Crystal	Case	Theory	Remark	Result
thermal ALD of RuSi on Ru/Si-terminated CsCl-type RuSi(110) from Ru(acac)2(CO)2, then SiH2Cl2	doses: 10 Pa for 2 s then 100 Pa for 10 s, with 5 s purges, acac: acetylacetonate	a mean-field microkinetic model on r²SCAN+rVV10//rev-vdW-DF2 (worse than guessing on published processes)	this model missed its lab check; the model has no sink for the precursor's carbon, so any that stays limits growth; some by-products' volatility is assumed; saturation is unsure, as dense layers rebuild the surface; no growth of RuSi, with solid SiO2 favoured; that may be false, as this functional puts deposition too far uphill; not yet steady	net number of Ru atoms deposited per unit area per cycle at 100 °C 0.00 atoms/nm²; net number of Si atoms deposited per unit area per cycle at 100 °C 0.0055 atoms/nm²; net number of Ru atoms deposited per unit area per cycle at 200 °C 0.0067 atoms/nm²; net number of Si atoms deposited per unit area per cycle at 200 °C 0.010 atoms/nm²
thermal ALD of Ru on Ru(0001) from Ru(cymene)(tmm), then O2, then H2	doses: 10 Pa for 2 s then 100 Pa for 10 s then 100 Pa for 10 s, with 5 s purges, cymene: p-cymene, tmm: trimethylenemethane	a mean-field microkinetic model on r²SCAN+rVV10//rev-vdW-DF2 (worse than guessing on published processes)	this model missed its lab check; the model has no sink for the precursor's carbon, so any that stays limits growth; self-limited growth	net number of Ru atoms deposited per unit area per cycle at 200 °C 0.25 atoms/nm²; net number of Ru atoms deposited per unit area per cycle at 300 °C 1.3 atoms/nm²; net number of Ru atoms deposited per unit area per cycle at 400 °C 1.3 atoms/nm²